DFT results

compound  space group  case  method  remark  result
hexagonal La2O3  -  manganese-on-lanthanum substitution (MnLa), ground-state structure at each charge state q  r²SCAN  not checked against measurements  transition level ε(−/0) measured from the VBM 1.92 eV; pressure coefficient of ε(0/-1) − E_V 15 meV/GPa; pressure coefficient of the (0/-1) transition level relative to the conduction band, as depth below the CBM -13 meV/GPa
elementary step MoO2Br2* + SiH3* → MoO2Br* + SiH3Br* on Si-terminated Mo3Si(110)  -  -  rev-vdW-DF2  this method missed its lab check; close to its periodic image, so may depend on the cell's size; a lower path, on which other bonds change too, may exist  activation energy relative to the separately adsorbed reactants 0.88 eV
t-Hf0.5Zr0.5O2:Ga (P42/nmc) with 18.8% Ga on the cation sublattice and 4.69% charge-compensating V_O on the O sublattice  -  cell and ions relaxed to zero stress, single Hf13Zr13Ga6O61 SQS cell  HSE  the same calculation in r2SCAN+rVV10 missed its lab check; the tetragonal cell is distorted, and is tetragonal only on average  direction-averaged clamped-strain static permittivity 24.5; lowest eigenvalue of the clamped static dielectric tensor 18.5; middle principal static relative permittivity at fixed strain 25.4; largest principal static ε_r at constant strain 29.8
gaseous Os(OH)4⁻  -  quartet, anion of: tetrahydroxoosmium  r2SCAN-D4//ωB97X-D3(BJ)  the doublet is spin-contaminated, so the true gap may differ much  change in electronic energy from quartet to doublet 0.50 eV
GaN (0001) face bearing H2O on one in four first-layer Ga atoms and OH on all the others, once it has adsorbed 5.7 HF/nm²  -  1.05 nm² surface cell  HSE06//r2SCAN+rVV10  a rebuilt layer, which a real surface needn't reach; the polar slab has an unscreened field; the starting surface has a lower form  valence-band maximum (VBM) of the upper half-slab on the absolute vacuum scale -7.69 eV; CBM of the slab's upper half vs. vacuum -3.39 eV
amorphous InGaZnO4 (a-InGaZnO4)  -  O atom (bonded to 2 In, 1 Ga and 1 Zn at 1.86 to 2.35 Å), quenched structure 7, no defects  LAK on r2SCAN geometries  such values missed their lab check; a learned potential made the glass  nuclear quadrupole coupling constant C_Q of ¹⁷O 3.16 MHz
gas-phase dissociative ionization e⁻ + Me2C=CH2 → CH3CCH2 + CH3⁺ + 2 e⁻  -  parent molecule: isobutene  ωB97M-V//ωB97X-D3(BJ)  -  0 K thermochemical threshold energy 13.97 eV
appearance of Br⁺ from gaseous BClBr under electron impact (co-products: BCl + 2 e⁻)  -  -  B2GP-PLYP-D3(BJ)//ωB97X-D3(BJ)  not checked against measurements  0 K thermochemical threshold energy 14.43 eV
BH2(AsH3) → BH2 + AsH3 (gas phase)  -  -  ωB97M-V//ωB97X-D3(BJ)  not checked against measurements; the neutral has a lower form  bond dissociation energy D_0 1.03 eV
L12 ZrRh3  -  (110)-oriented single crystal, current direction [001], completely diffuse boundary scattering at the surfaces  r2SCAN + a Boltzmann size-effect model  not checked against measurements; its bulk resistivity comes from a calculation that missed its lab check  resistivity at 295 K for a film thickness of 5 nm 17.7 uOhm cm; resistivity at 295 K for a film thickness of 10 nm 14.8 uOhm cm; resistivity at 295 K for a film thickness of 20 nm 13.3 uOhm cm
amorphous ternary oxide containing indium and gallium in a mole ratio of 1 to 2  -  O atom (bonded to 2 In and 1 Ga at 1.86 to 2.21 Å), quenched structure 2, no defects  r²SCAN  such values missed their lab check; a learned potential made the glass; the sign means little, as η is near 1  nuclear quadrupole coupling constant C_Q of ¹⁷O 5.93 MHz; EFG asymmetry parameter η 0.92
layered hexagonal AlN co-doped with 25 cat% Zn and 8.33 cat% W, held flat  -  cell and ions relaxed to zero stress, single Al32Zn12W4N48 SQS cell  r2SCAN+rVV10  an electronic state is unsure  mean Bader net atomic charge on aluminum 2.52 e; mean Bader net atomic charge on tungsten 2.46 e; mean Bader net atomic charge on zinc 1.16 e; mean Bader net atomic charge on nitrogen -2.18 e
clean W(110)  -  ordered monolayer of the sulfonic acid C10H5F17O3S (R-SO3H → RSO3* + ½ H2, R = 1H,1H,2H,2H-perfluorodecyl)  rev-vdW-DF2  this kind of calculation missed its lab check  SAM packing density with the lowest energy per adsorbate (2.36 vs 2.83 vs 3.54) 3.54 molecules/nm²
Al-doped monoclinic Hf0.5Zr0.5O2 (P21/c) with Al on 6.25% of cation sites and charge-compensating vacancies on 1.56% of O sites  -  cell and ions relaxed to zero stress, single Hf15Zr15Al2O63 SQS cell  r2SCAN+rVV10  not checked against measurements  total energy difference with respect to the polar Pca2_1 polymorph -33.3 meV per formula unit
GaF3(01-12) surface with one added formula unit of GaF3  -  reaction Ga* + F* + Sn(acac)2(g) → Ga(acac)* + SnF(acac)(g) at the added Ga atom (originally bonded to 6 F), 2.01 nm² surface cell  r2SCAN+rVV10  not checked against measurements  energy change on ligand uptake -1.13 eV
Co substituting for Si at the asymmetric 61.9° grain boundary (1 -5 5)/(-7 -1 1) (Σ17) in fluorite CoSi2  -  antisites at 3.96 at./nm² in the lowest-energy distribution found  PBEsol + Landauer transport  the same calculation in r2SCAN missed its lab check on pure metals' clean boundaries; includes any change in the boundary's own structure; may depend on the cell's size; without spin, though a magnetic state lies lower; may not be converged  solute-induced increase in specific grain boundary resistance 0.25 fΩ m²
the reaction Pt(CH3)2(CO)2* → Pt(CH3)2(CO)* + CO* on Si-terminated PtSi(011) (axes b < a < c)  -  -  RPBE//rev-vdW-DF2  it probably has a faster way to split  intrinsic activation energy of the surface step, from the adsorbed reactant 0.62 eV; E_a,app (from the gas-phase reactant) 0.42 eV
gas-phase dissociation SnCl2(py)⁻ → SnCl(py) + Cl⁻  -  py: pyridine  ωB97M-V//ωB97X-D3(BJ)  not checked against measurements  energy of dissociation at 0 K 1.56 eV
gas-phase ligand exchange Ru(EtCp)(dmpd) + Al(CH3)3 → Ru(dmpd)(CH3) + Al(EtCp)(CH3)2  -  dmpd: 2,4-dimethylpentadienyl  ωB97X-D3(BJ)  -  length of the newly formed Ru–C bond in the first product 2.05 Å; MBO of the newly formed Ru–C bond in product 1 0.91; Ru Hirshfeld charge (first product) 0.41 e; new Al–C bond length in the second product 2.25 Å; Al–C Mayer bond order in the second product (new bond) 1.87; Hirshfeld charge of the aluminum atom in the second product 0.48 e
the gas-phase dissociative electron attachment e⁻ + 1,3-C4H6 → CH2CHCCH2⁻ + H  -  parent molecule: 1,3-butadiene  ωB97M-V//ωB97X-D3(BJ)  not checked against measurements  0 K thermochemical threshold energy 3.50 eV
sphalerite ZnSe  -  molybdenum interstitial (Mo_i)  r²SCAN  -  shortest Mo–Zn bond length, q = +3 2.75 Å; shortest Mo–Zn bond length, q = +2 2.61 Å; shortest Mo–Zn bond length, q = +1 2.57 Å; shortest Mo–Zn bond length, q = 0 2.57 Å
dissociation of adsorbed SiBr2Cl into SiBr2* and Cl* on Si-terminated t-WSi2(112) (tetragonal)  -  -  r2SCAN+rVV10//rev-vdW-DF2  the same calculation in rev-vdW-DF2 missed its lab check  intrinsic activation energy of the surface step, from the adsorbed reactant 0.23 eV
gas-phase dissociative electron attachment e⁻ + ZrF2(NMe2)2 → ZrF2(NMe2)⁻ + NMe2  -  -  PBE0-D3(BJ)//ωB97X-D3(BJ)  not checked against measurements  0 K thermochemical threshold energy 3.14 eV
the gas-phase dissociative electron attachment e⁻ + BH(NMe2)2 → B(NMe2)2 + H⁻  -  -  PBE0-D3(BJ)//ωB97X-D3(BJ)  not checked against measurements  0 K thermochemical threshold energy 3.73 eV
transition state for the gas-phase ligand-exchange reaction VOCl3 + BH3 → VH(O)Cl2 + BH2Cl  -  S = 0 pathway, step 2 of 2  ωB97X-D3(BJ)  -  length of the V–Cl bond that is cleaved in the reaction 2.48 Å; V-Cl Mayer bond order (bond broken by the reaction) 0.49; length of the B–H bond that is cleaved in the reaction 1.28 Å; B-H Mayer bond order (bond broken by the reaction) 0.59; vanadium–hydrogen distance for the bond that the reaction forms 1.81 Å; V-H Mayer bond order (bond formed by the reaction) 0.36
the gas-phase dissociation Sn(O)Me2 → SnMe2 + O  -  -  B2GP-PLYP-D3(BJ)//ωB97X-D3(BJ)  not checked against measurements  bond dissociation energy D_0 3.67 eV
rutile TiO2 codoped with 1 Ga_Ti and 1 Ta_Ti per 8 f.u.  -  most stable configuration found, cell and ions fully relaxed, Cm symmetry  DD-PBE0 on r2SCAN+rVV10 geometries  not checked against measurements  theoretical VBM–CBM gap 3.3 eV
formation of Al(CH3CH(CH2)CH3)Cl* and Cl* from Al(CH3CH(CH2)CH3)Cl2* on the RuAl(100) surface terminated by aluminum  -  -  optB88-vdW//rev-vdW-DF2  this method puts whole depositions too far uphill  energy change of the surface reaction, each species adsorbed on its own 0.47 eV
amorphous NbN with one added Rh atom  -  seeded in the largest open-volume sites and relaxed, site-averaged  r²SCAN  a learned potential made the glass  Bader partial charge of rhodium at rest, not at the saddle point -0.30 e; Bader volume of Rh at rest 17.6 Å³; magnetic moment of Rh at rest 0.0 μ_B; d_NN of Rh at its relaxed site 2.09 Å
tetragonal MgF2  -  chromium-on-magnesium substitution (CrMg)  r²SCAN  this charge state isn't settled  shortest Cr–F bond length, q = -1 2.09 Å; Δr(Cr) from the lattice site, q = -1 0.00 Å
tetragonal Ti2N  No. 136  hydrogen hopping between interstitial positions, ∥ (001) plane, direction of lowest diffusivity, no quantum tunneling  PBEsol + harmonic transition-state theory on rescaled r2SCAN geometries and vibrations  not checked against measurements; rough, as the barrier is comparable to kT  log10 of the diffusion coefficient in m²/s at 100 °C -20.3; log10 of the diffusion coefficient in m²/s at 400 °C -14.2; log10 of the diffusion coefficient in m²/s at 800 °C -11.4; activation energy for diffusion from the Arrhenius slope at 400 °C 1.01 eV; log₁₀[D₀/(m² s⁻¹)] at 400 °C -6.7
amorphous oxide with a metal composition of In:Ga:Zn = 4:1:1  -  In atom (bonded to 4 O and 1 H; to 5 O without the defect; 1.82 Å from the defect) at interstitial H (charge -1; as H on metal; nearest metals Zn at 1.6 Å, In at 1.8 Å, In at 3.0 Å, Ga at 3.2 Å and In at 3.2 Å)  r²SCAN  such values missed their lab check, which had only other elements; a learned potential made the glass; usually not the lowest form at this charge  C_Q (e²qQ/h) of ¹¹⁵In -347 MHz; EFG asymmetry parameter η 0.48